Simulation summary

DFT-r2SCAN gives BiSc2MoO8 in Cmmm, #65 an elastic modulus c44 of 74.3 GPa, an elastic modulus c55 of 89.7 GPa and an elastic modulus c66 of 32.7 GPa. DFT-r2SCAN gives YAg2SbSe4 in P2/m an elastic modulus c46 of -3.0 GPa. DFT-r2SCAN predicts that Na2CuSi4O10 in P-1, #2 has an elastic modulus c45 of -5.3 GPa, an elastic modulus c46 of 0.6 GPa and an elastic modulus c56 of 0.6 GPa. r2SCAN+U gives NiAu2AlO6 in C2/c, #15 an elastic modulus c44 of 43.7 GPa, an elastic modulus c55 of 80.7 GPa, an elastic modulus c66 of 111 GPa, an elastic modulus c15 of 93.0 GPa, an elastic modulus c25 of 12.8 GPa and an elastic modulus c35 of 12.9 GPa.